compound	symmetry	case	functional	result	experiment
La3Cd	Pm-3m	no spin	r²SCAN	heat of formation -0.2 eV atom⁻¹	-
rhombohedral lithium bismuth sulfide Li$_5$BiS$_4$	R3m, No. 160	-	r²SCAN+rVV10	density 3.35 g/cm³; cohesion energy 3.52 eV atom⁻¹; electronic DOS g(E$_F$) 0.017 per eV per atom	-
KNa2Sb	Fm-3m	-	r²SCAN	heat of formation -0.6 eV atom⁻¹	-
monoclinic strontium lanthanum molybdenum oxide Sr$_2$La$_2$MoO$_8$	C2/m, No. 12	-	HSE	computed smallest direct band-gap energy E$_g$,dir 3.96 eV	-
Ba2Ca5Ir3N8	P4mm	-	r²SCAN	net magnetic moment μ 0.1 μ_B/atom	-
trigonal manganese aluminum silicide MnAlSi	P3$_1$12, No. 151	no spin	GGA-PBE	heat of formation -0.4 eV atom⁻¹	-
hexagonal bismuth selenide Bi$_2$Se$_3$	P6$_3$cm, No. 185	-	r²SCAN+rVV10	density 7.03 g/cm³; signed distance to the hull of all other phases (positive above) 103 meV atom⁻¹; cohesion energy 2.98 eV atom⁻¹	Bi2Se3 (R-3m): density 7.7 g/cm³ (293 K), cohesive energy 2.62 eV per atom (heats of formation)
FeOCl	Cm	transition: Curie	r²SCAN+U fit to orders	Curie-Weiss temperature from energy mapping -545 K; spin-wave bandwidth (total-energy mapping method) 69 meV; spin-wave stiffness constant from a fit to the energies of magnetic configurations 297 meV Å²	-
monoclinic cesium lutetium bromide Cs$_3$LuBr$_6$	P2$_1$/c, No. 14	-	HSE	computed smallest direct band-gap energy E$_g$,dir 5.83 eV	-
rhombohedral intermetallic ScNbNi$_2$Sn$_2$	R3m, No. 160	-	r²SCAN	shear elastic modulus 78 GPa; modulus of elasticity 194 GPa	-
tetragonal rhodium palladium hydride RhPd$_2$H$_5$	I$\bar{4}$m2, No. 119	-	r²SCAN	heat of formation 0.0 eV atom⁻¹	-
orthorhombic intermetallic ThRhAl	Pnma, No. 62	-	r²SCAN	net magnetic moment μ 0.0 μ_B/atom	-